glassy InGaZnO4, Zn atom (neighbours O at 1.85, 1.86 and 2.04 Å; nearest metal Ga at 2.94 Å; 2.52 Å from the defect) at an O vacancy (charge +2; the missing O was bonded to 2 In, 1 Ga and 1 Zn; nearest metals Zn at 2.5 Å, In at 2.5 Å, Ga at 2.7 Å, In at 2.8 Å and Zn at 3.1 Å) by LAK on r2SCAN geometries (remark: such values missed their lab check; a learned potential made the glass) -> zinc-67 quadrupolar coupling C_Q 49.3 MHz, quadrupolar asymmetry 0.79